Calculated properties

NaMg2(SeO3)2(OH) (Pnma)
functional: r2SCAN shifted to the HSE06 gap
refractive index at 589 nm for light polarized along a: 1.73
index of refraction along b at a wavelength of 589 nm: 1.77
c-axis refractive index at 589 nm: 1.70

tetragonal AlIr5Ti2B2 (P4/mbm)
functional: DFT (r2SCAN)
titanium 3d occupation number per atom: 2.8
Ti 3d-band center vs. EF (occupied states): -3.10 eV
iridium 5d occupation number per atom: 7.9
Ir 5d-band center vs. EF (occupied states): -4.37 eV
aluminum 3p occupation number per atom: 2.3
Al 3p-band center vs. EF (occupied states): -5.10 eV

orthorhombic TaBr2F2 (Immm)
functional: r2SCAN+rVV10 shifted to the HSE06 gap
refractive index at 589 nm for light polarized along a: 2.47
index of refraction along b at a wavelength of 589 nm: 1.83
c-axis refractive index at 589 nm: 2.06

rhombohedral AgBiS2O8 (R-3)
functional: DFT (r2SCAN)
electron density-of-states effective mass: 0.68 m₀
Nc at room temperature: 1.4e+19 cm⁻³
energy difference between the first and second conduction bands: 0.87 eV
effective mass (holes): 3.5 m₀
density of states effective mass of holes: 6.9 m₀
Nv at room temperature: 4.6e+20 cm⁻³